DFT results

DFT-r2SCAN predicts that an O atom (bonded to 2 In and 2 Zn; 2.92 Å from the defect) at interstitial H (charge +1; as a hydroxyl; nearest metals Zn at 2.2 Å, Zn at 2.3 Å, Zn at 2.5 Å, Zn at 2.7 Å and Zn at 2.7 Å) in amorphous indium zinc oxide with an atomic In:Zn ratio of 1:3 (remark: such values missed their lab check; a learned potential made the glass) has a ¹⁷O NMR quadrupolar coupling parameter C_Q of 1.66 MHz and an asymmetry parameter of the nuclear quadrupole interaction of 0.86. rev-vdW-DF2 gives the reaction Ru(tmm)* → Ru* + tmm* on Al/Ru-terminated RuAl(110) (tmm: trimethylenemethane) (remark: this method puts whole depositions too far uphill) a reaction energy at infinite separation of the adsorbed species of 0.38 eV. rev-vdW-DF2 predicts that subsurface H (interstitial) at stepped Rh(211) (the most weakly bound atom of an adsorbed layer of 15.5 H atoms/nm² (11 per cell), with the others left on the surface, most stable site 2.15 to 4.3 Å deep) (remark: this method missed its lab check on pure metals) has an energy relative to the H adatom of 0.65 eV. rev-vdW-DF2 gives CH4* scission to CH3* + H* on Al-terminated Al3Ta (110) precovered by 8.6 CH3 nm⁻² (1.4 nm² cell) (remark: the layer has a lower arrangement that the search missed; the layer rearranges into a higher form than its reference, and a lower one may exist) a dTS(C-H), breaking bond of 1.50 Å, a magnitude of the imaginary vibrational wavenumber at the saddle point, slab kept rigid of 979 1/cm and a zero-point vibrational energy correction to the forward reaction barrier of -0.09 eV. HSE06 on r²SCAN geometries predicts that an In atom (bonded to 5 O; 3.80 Å from the defect) at interstitial H (charge +1; as a hydroxyl; nearest metals In at 2.4 Å, In at 2.6 Å, Zn at 2.8 Å, In at 2.8 Å and In at 2.8 Å) in amorphous indium zinc oxide with an atomic In:Zn ratio of 5:1 (remark: such values missed their lab check, which had only other elements; a learned potential made the glass) has a ¹¹⁵In NMR quadrupolar coupling parameter C_Q of -208 MHz. RPBE-D3//r²SCAN+rVV10 gives SiMe3Cl adsorbed on fluorinated bixbyite Y2O3(111), with 9.3 F per nm² (coverage 0.52 per nm², intact) (remark: not checked against measurements; one of several forms of this termination; at best metastable, as a reacted form is lower in r2SCAN+rVV10) an adsorption energy (negative if bound) of -0.49 eV. rev-vdW-DF2 predicts that SiH2I2 adsorbed on Ni-terminated δ-Ni2Si(100) (axes b < a < c) precovered with 13.4 Si per nm² (1.05 nm² cell) has a maximum I–Si bond distance in the adsorbate of 2.47 Å and a silicon–hydrogen bond length in the adsorbate of 1.49 Å. optB86b-vdW on r²SCAN geometries predicts that a Pd_C center in Ta2AlC in P63/mmc (remark: not checked against measurements) has a Pd impurity formation energy, referenced to bulk Pd and diamond of 6.95 eV. r²SCAN+rVV10//rev-vdW-DF2 predicts that the reaction Ni(dmap)2(g) + CH3CH(CH3)OH(g) → Ni(s) + CH3C(CH3)O(g) + 2 HCN(g) + 2 CO(g) + 6 CH4(g) (dmap: 1-dimethylamino-2-propoxide) (remark: this method missed its lab check, putting depositions too far uphill) has a ΔE_elec of reaction of 3.35 eV, a reaction free energy at 200 °C with each gas at 1 bar of -4.50 eV, a reaction free energy at 300 °C with each gas at 1 bar of -5.95 eV and a reaction free energy at 400 °C with each gas at 1 bar of -7.38 eV. DFT-HSE06 predicts that a silicon monovacancy near the interface of Si4O5N2 with the (001) face of silicon (3.4 Å into the Si from interface 1, at a site bonded to 4 Si) (remark: one site in one model; the defect moves or rebonds away from this site; this method missed its lab check) has an isotropic hyperfine coupling constant A_iso of the 29Si nucleus with the most spin density, charge state -3 of -664.2 MHz. optB88-vdW//rev-vdW-DF2 gives the reaction CH3CH2OH* → CH2CH2OH* + H* on Ru(0001) precovered with 1.3 COD per nm² (1.59 nm² cell, cod: 1,5-cyclooctadiene) (remark: the same calculation in rev-vdW-DF2 missed its lab check on clean surfaces' barriers; any barrier to entering the layer is left out) an energy of the activated complex relative to the reactant in the gas phase of 0.08 eV. PBE0-D3(BJ) on r²SCAN+rVV10 geometries predicts that the reaction Si-O + H2 → Si-H + H-O of one molecule with one Si-O bond in x = 1.5 composition of a-SiOₓ modeled by Si44O66 (at one 1.65 Å bond picked for a low product, with the attacked Si bonded to 2 O and 2 Si, and the leaving O to 2 Si at an angle of 153° to the bond) (remark: the glass is a bond-switching model) has a calculated supercell bandgap at the Γ point prior to insertion of the molecule of 4.65 eV, a calculated Γ-point band gap of the supercell in the pre-reaction complex of 4.63 eV, a calculated zone-center band gap of the transition-state supercell of 4.25 eV and a calculated HOMO–LUMO gap of the product cell at Γ of 4.70 eV. DD-r²SCAN + one-dimensional multiphonon theory with HSE06 coupling predicts that the C_Si-V_Si associate in 4H-silicon carbide (on the hexagonal site of Si and the hexagonal site of Si, net spin 1 μB at charge +1 and 0 μB at charge 0) (remark: the same atoms are lower as another defect; may be a broken-symmetry spin state; the spin is unsure; from an extrapolated curve; other routes probably dominate; such values missed their lab check badly, and real capture can be far faster) has a direct multiphonon-emission cross section for conduction-band electron capture at 300 K, q = +1 of 5.4e-22 cm². DFT-r2SCAN gives La/Ta-codoped Hf0.5Zr0.5O2 in the antipolar Pbca phase, 6.25 cation% La and 6.25 cation% Ta (clamped to the polar phase's (001) plane at 0% biaxial strain, in its own lowest orientation, one quasi-random Hf14Zr14La2Ta2O64 cell) (remark: not checked against measurements) a relative energy with respect to the ferroelectric Pca2_1 film of -9.7 meV per formula unit. r²SCAN ΔSCF on r²SCAN+rVV10 geometries gives an F atom (bonded to Pt of the surface) of the adsorbed product of the step WF6 → WF5* + F* on bare Pt(111) surface (coverage 0.94 per nm²) (remark: not checked against measurements; the program warned about the relaxation's electronic state; the product may have lower forms) a ΔBE(F 1s) vs. F bonded to W in WF6(g) (adsorbate-free surface work function Φ added) of -6.33 eV, a F 1s BE shift, initial-state part (adsorbate-free surface WF added, reference: F bonded to W in gas-phase WF6) of -2.79 eV and a F 1s BE shift due to final-state effects, referenced to F bound to W in WF6 vapor (WF of the adsorbate-free surface added to the BE) of -3.54 eV. DFT-HSE06 predicts that C on N's site beside a vacancy of N in free-standing monolayer h-BN (remark: not checked against measurements) has a binding energy of the complex (positive = bound) for neutral pair from neutral constituents of 2.32 eV.